First-principles data

| formula | space group | system | method | remark | minimum hydrogen ion kinetic energy to reach the recoil threshold for any stable defect [eV] | minimum helium ion kinetic energy to reach the recoil threshold for any stable defect [eV] | minimum boron ion kinetic energy to reach the recoil threshold for any stable defect [eV] | minimum fluorine ion kinetic energy to reach the recoil threshold for any stable defect [eV] | minimum argon ion kinetic energy to reach the recoil threshold for any stable defect [eV] | minimum arsenic ion kinetic energy to reach the recoil threshold for any stable defect [eV] |
|---|---|---|---|---|---|---|---|---|---|---|
| AlSb | F-43m | recoiling Sb atom, bonded to 4 Al, 144-atom cell at 0 K, kicked along [0.32 -0.48 1], 26° from pointing at a bonded neighbour, on a line that passes 1.2 Å from the Al atom 2.4 Å ahead | r²SCAN molecular dynamics | not checked against measurements; from the kinematics of one head-on collision with a free atom | 421 | 111 | 45.7 | 29.3 | 18.4 | 14.5 |
| BN | No. 216 | B knock-on, primary knock-on atom with 4 bonds to N, initial velocity along [1 1 0.17], 28° from head-on with a bonded neighbor, aimed 0.3 Å wide of the B atom 2.5 Å ahead, 184-atom system at 0 K | r²SCAN molecular dynamics | not checked against measurements; from the kinematics of one head-on collision with a free atom | 157 | 62.2 | 49.1 | 53.1 | 73.2 | 111 |